First-principles data

Crystal	Space group	Theory	Remark	Result	observed
GdNbN2	R-3m	DFT (r2SCAN)	-	site magnetic moment (max.) 6.87 μB; saturation magnetization 1.56 T; magnitude of the spin polarisation of the Fermi-level density of states 1 %; magnetic energy difference ΔE = E_other − EFM (lowest-energy other order) 14 meV per magnetic atom	-
Ti₃Cd	Pm-3m	DFT (r2SCAN)	-	site magnetic moment (max.) 1.11 μB; saturation magnetization 0.64 T; magnitude of the spin polarisation of the Fermi-level density of states 65 %; magnetic energy difference ΔE = E_other − EFM (lowest-energy other order) 19 meV per magnetic atom	-
Cs₂Cu₃ZrF₁₂	R-3m	DFT (r2SCAN)	-	site magnetic moment (max.) 0.76 μB; saturation magnetization 0.04 T; magnetic energy difference ΔE = E_other − EFM (lowest-energy other order) -35 meV per magnetic atom	-
Sr₂Ru₃O₁₀	C2/m	DFT (r2SCAN)	-	site magnetic moment (max.) 1.27 μB; saturation magnetization 0.00 T	-
K₃CoF₆	P2₁/c	r²SCAN+U	the magnetic order is undecided	site magnetic moment (max.) 3.16 μB; saturation magnetization 0.00 T; magnetic energy difference ΔE = E_other − EFM (lowest-energy other order) 0.0 meV per magnetic atom	-
V6O13	C2/m	DFT (r2SCAN)	the magnetic order is undecided	site magnetic moment (max.) 1.00 μB; saturation magnetization 0.19 T; magnitude of the spin polarisation of the Fermi-level density of states 100 %; magnetic energy difference ΔE = E_other − EFM (lowest-energy other order) 0.0 meV per magnetic atom	-
RbGd₂CuSe₄	Cmcm	DFT (PBE)	-	site magnetic moment (max.) 6.87 μB; saturation magnetization 0.00 T; magnetic energy difference ΔE = E_other − EFM (lowest-energy other order) -8 meV per magnetic atom	-
BaCrHO₂	Ama2	DFT (r2SCAN)	-	site magnetic moment (max.) 2.12 μB; saturation magnetization 0.00 T; magnetic energy difference ΔE = E_other − EFM (lowest-energy other order) -203 meV per magnetic atom	-
CuPtO₂	Pmna	DFT (PBE)	-	site magnetic moment (max.) 0.43 μB; saturation magnetization 0.00 T; magnetic energy difference ΔE = E_other − EFM (lowest-energy other order) -38 meV per magnetic atom	-
Pt₂MnAl	I4/mmm	DFT (r2SCAN)	-	site magnetic moment (max.) 3.97 μB; saturation magnetization 0.88 T; magnitude of the spin polarisation of the Fermi-level density of states 15 %; magnetic energy difference ΔE = E_other − EFM (lowest-energy other order) 53 meV per magnetic atom	-
Bi₂CuTiO₆	P2₁/c	r²SCAN+U	-	site magnetic moment (max.) 0.55 μB; saturation magnetization 0.00 T; magnetic energy difference ΔE = E_other − EFM (lowest-energy other order) -119 meV per magnetic atom	-
LiMn₂F₆	C2	DFT (r2SCAN)	-	site magnetic moment (max.) 4.08 μB; saturation magnetization 0.00 T; magnetic energy difference ΔE = E_other − EFM (lowest-energy other order) -3 meV per magnetic atom	-
LiCoPdF₆	Cmmm	DFT (r2SCAN)	the magnetic order is undecided	site magnetic moment (max.) 2.97 μB; saturation magnetization 0.22 T; magnetic energy difference ΔE = E_other − EFM (lowest-energy other order) -106 meV per magnetic atom	-
SrMnO₃	Pm-3m	DFT (r2SCAN)	-	site magnetic moment (max.) 2.39 μB; saturation magnetization 0.00 T; magnetic energy difference ΔE = E_other − EFM (lowest-energy other order) -102 meV per magnetic atom	ordered moment 2.6 μB (cubic perovskite, for Mn)
Mg₂VReO₆	R3	DFT (r2SCAN)	-	site magnetic moment (max.) 1.14 μB; saturation magnetization 0.00 T; magnetic energy difference ΔE = E_other − EFM (lowest-energy other order) -16 meV per magnetic atom	-
Co₃Mn₄O₈	R-3m	r²SCAN+U	-	site magnetic moment (max.) 4.23 μB; saturation magnetization 0.65 T; magnetic energy difference ΔE = E_other − EFM (lowest-energy other order) -55 meV per magnetic atom	-